compound  symmetry  case  functional  volume [Å³ per atom]
Ti5Co3  P4/mmm  at 3 GPa  GGA-PBEsol  13.2
MoSe2  C2/m  -  r2SCAN+rVV10  21.1